Computed values

Tl2Mo4O13 in No. 146
functional: r²SCAN+U
modulus of elasticity in shear: 23 GPa
Young's modulus E: 57 GPa